Calculated properties

According to r2SCAN ΔSCF on r2SCAN+rVV10 geometries, a surface O atom (bonded to Ir, and to C of the adsorbate; 0.8 Å above the adsorbate-free surface's top heavy atom) beside intact adsorbed CF3COOH on (2×2) phase of fcc-site O on Ir(111) at 1/4 ML coverage (adsorbate coverage of 0.98 per nm²) (remark: its lab check passed, but had no case like this; at best metastable, as a reacted form is lower; a bond of the surface opens) has a core-level O 1s binding energy (from the Fermi level, calibrated to one measured line) of 530.31 eV.